First-principles data

Calculations on Mg$_{2}$MnNi$_{3}$ (space group P6$_{3}$/mmc) with DFT (PBEsol) yield a density of states N(E) averaged over approximately E$_{F}$ ± 0.4 eV of 0.684 states/eV per atom, a spin polarisation near the Fermi level of 15.37 % and a maximum local spin moment of 2.942 Bohr magnetons.

Calculations on Pb substituting for Ir in Nb3Ir (space group Pm-3n) (1 in 8) with optB88-vdW yield a density of states N(E) averaged over approximately E$_{F}$ ± 0.4 eV of 0.845 states/eV per atom.

Calculations on V$_{6}$WMo (space group Amm2) with hybrid DFT (HSE06) yield a density of states N(E) averaged over approximately E$_{F}$ ± 0.4 eV of 1.000 states/eV per atom.

Calculations on Pt$_{6}$CuAgZn (space group Fmm2) with DFT (r2SCAN) yield a density of states N(E) averaged over approximately E$_{F}$ ± 0.4 eV of 0.823 states/eV per atom and a ΔH$_{mix}$ relative to Pt$_{6}$Cu$_{2}$Zn (Fmmm) and Pt$_{6}$Ag$_{2}$Zn (Fmmm) of 16.36 meV atom⁻¹.

Calculations on Pd$_{5}$Au$_{2}$Ag (space group Pbam) with optB88-vdW yield a density of states N(E) averaged over approximately E$_{F}$ ± 0.4 eV of 1.111 states/eV per atom.

With rSCAN, we obtain for Sr$_{2}$AgPdAu$_{8}$ (space group P-6m2) (remark: doubtful) a density of states N(E) averaged over approximately E$_{F}$ ± 0.4 eV of 0.302 states/eV per atom.

Calculations on Pt$_{3}$In (space group P6$_{3}$/mmc) with HISS yield a density of states N(E) averaged over approximately E$_{F}$ ± 0.4 eV of 0.548 states/eV per atom.

With DFT (PBEsol), we obtain for Mn substituting for Nb in NbRh (space group P4/mmm) (1 in 16) a density of states N(E) averaged over approximately E$_{F}$ ± 0.4 eV of 0.785 states/eV per atom.